r2SCAN+rVV10 with HSE06 band edges predicts that a Li-on-Hg substitution in cinnabar-type HgSe (remark: further charges may be stable) has a trap level Et − Ev (+/-) of 0.30 eV and a trap depth Ec − Et (+/-) of 1.12 eV.
r2SCAN with HSE06 band edges predicts that a Si self-interstitial in BaSiN2 (space group Cmce, orthorhombic) (remark: further charges may be stable) has a trap level Et − Ev (+/0) of 2.58 eV and a trap depth Ec − Et (+/0) of 1.54 eV.